- TaCo$_4$Ga$_3$ (I4/mmm, #139), (100) face, film thickness 10.2 Å: HISS (remark: doubtful: it includes the strain energy of another functional's geometry) surface formation energy 1.5 J/m^2
- U$_2$Ir$_2$Sn (P4/mbm, #127), (100) face, film thickness 7.6 Å: r2SCAN (remark: doubtful) surface formation energy 1.6 J/m^2
- AgGa$_2$AsSe$_2$ (I-4m2, #119), (100) face, film thickness 6.0 Å: MACE-MPA-0 (machine-learned potential) surface formation energy 0.4 J/m^2
- MgYPt$_2$ (P4/mmm, #123), (110) face, film thickness 9.8 Å: r2SCAN surface formation energy 1.1 J/m^2
- La$_4$N$_2$SSe$_2$ (C2/m, #12), (010) face, film thickness 4.0 Å: GAM (remark: doubtful: it includes the strain energy of another functional's geometry) surface formation energy 0.5 J/m^2
- Sc$_2$InN$_3$ (Pmmn, #59), (010) face, film thickness 9.1 Å: HSE06 surface formation energy 1.1 J/m^2
- NbSn2 (I4/mcm), (101) surface, 6.5 Å film: optPBE-vdW (remark: doubtful: it includes the strain energy of another functional's geometry) surface formation energy 1.1 J/m^2
- CdSnGe$_2$O$_6$ (C2/c, #15), (001) face, film thickness 10.5 Å: PBEsol surface formation energy 0.5 J/m^2
- RuGeSi (P4/nmm, #129), (001) face, film thickness 10.7 Å: r2SCAN+SOC surface formation energy 1.1 J/m^2
- Co3Pt5 (P4/mmm), (110) surface, 3.8 Å film: HSEsol (remark: doubtful: it includes the strain energy of another functional's geometry) surface formation energy 2.4 J/m^2
- YCo2AlC (Cmcm), (100) surface, 5.7 Å film: PBEsol surface formation energy 2.3 J/m^2
- SrCu2SiS4 (I-42m), (100) surface, 12.3 Å film: PBEsol surface formation energy 0.4 J/m^2
- Zr2PtGe2 (C2/m), (100) surface, 8.9 Å film: SOGGA (remark: doubtful: it includes the strain energy of another functional's geometry) surface formation energy 2.1 J/m^2
- YAuO$_2$ (P6$_3$/mmc, #194), (10-10) face, film thickness 6.1 Å: MACE-MPA-0+D3(BJ) (machine-learned potential) surface formation energy 1.0 J/m^2
- VAgAl$_2$ (P4/mmm, #123), (110) face, film thickness 9.7 Å: r2SCAN+D3(BJ)-ATM surface formation energy 1.8 J/m^2
- CdSnO$_3$ (P2$_1$/m, #11), (010) face, film thickness 8.1 Å: MACE-MPA-0 (machine-learned potential) surface formation energy 1.0 J/m^2
- Mg$_2$LaPd (Cmcm, #63), (001) face, film thickness 12.4 Å: HSE06 (remark: doubtful: it includes the strain energy of another functional's geometry) surface formation energy 0.9 J/m^2
- Pd (Fm-3m), (111) surface, 4.5 Å film: r2SCAN surface formation energy 1.5 J/m^2 [experiment: Pd (fcc, Fm-3m): mean surface energy = 2.1 J/m²]
- CoPt2 (I4/mmm), (100) surface, 6.7 Å film: MACE-MPA-0 (machine-learned potential) surface formation energy 2.1 J/m^2
- ordered TlBr$_{0.8}$I$_{0.2}$ (I4/mmm, #139), (110) face, film thickness 13.3 Å: BEEF-vdW (remark: doubtful: it includes the strain energy of another functional's geometry) surface formation energy 0.1 J/m^2
- FeCoPt (Imm2, #44), (100) face, film thickness 3.9 Å: PBEsol surface formation energy 2.5 J/m^2
- TaCuZn$_2$ (P4/mmm, #123), (110) face, film thickness 7.9 Å: r2SCAN surface formation energy 1.9 J/m^2
- Y$_5$Ru$_4$Ni (P4/mmm, #123), (101) face, film thickness 9.9 Å: PBEsol surface formation energy 2.1 J/m^2
- BaMgGa3 (I-4m2), (100) surface, 9.0 Å film: PET-OMAD-S (machine-learned potential) surface formation energy 0.7 J/m^2
- Ni$_8$Te (I4/mmm, #139), (001) face, film thickness 7.2 Å: r2SCAN surface formation energy 1.8 J/m^2
- ZrNbGa (I4/mmm, #139), (100) face, film thickness 9.6 Å: LDA (remark: doubtful: it includes the strain energy of another functional's geometry) surface formation energy 2.4 J/m^2
- ZrPd$_2$Ag (P4/mmm, #123), (110) face, film thickness 4.8 Å: SevenNet-0 (machine-learned potential) surface formation energy 1.0 J/m^2
- MgSc2Se (R-3m), (11-20) surface, 7.2 Å film: PET-OMat-S (machine-learned potential) surface formation energy 0.8 J/m^2
- MgZr3Pt2PdAl2 (Amm2), (010) surface, 6.2 Å film: MACE-MPA-0 (machine-learned potential) surface formation energy 1.8 J/m^2
- Ag$_8$In (I4/mmm, #139), (001) face, film thickness 8.3 Å: HSEsol (remark: doubtful: it includes the strain energy of another functional's geometry) surface formation energy 1.1 J/m^2
- Ta2Ru (I4/mmm), (001) surface, 14.5 Å film: r2SCAN surface formation energy 3.9 J/m^2
- MnFe$_2$Ge (F-43m, #216), (110) face, film thickness 7.9 Å: PBEsol surface formation energy 2.1 J/m^2